As dangling bond (back-bonded to two Ga and one In) near the Al2O3/In0.5Ga0.5As(110) interface, 0.6 Å into the In0.5Ga0.5As from interface 1, the upper (110) face of In0.5Ga0.5As against Al2O3, Fermi level at the VBM of In0.5Ga0.5As, against H2 molecules
functional: HISS
remark: one site in one model; the defect moves or rebonds away from this site; a charge may be bound only by the small cell; not checked against measurements
defect formation energy from the H-passivated site, charge state 0: -0.02 eV